Calculated properties

At the r2SCAN level, ordered Rb<sub>0.5</sub>Li<sub>0.5</sub>YO<sub>2</sub> [Cmcm] shows a Li–O nearest-neighbor distance of 1.92 Å, an Y–O nearest-neighbor distance of 2.24 Å and a Rb–O nearest-neighbor distance of 2.91 Å.
According to r²SCAN+rVV10, AlPoCl [Pnnm] has an Al–Cl nearest-neighbor distance of 2.14 Å and an Al–Po nearest-neighbor distance of 2.73 Å.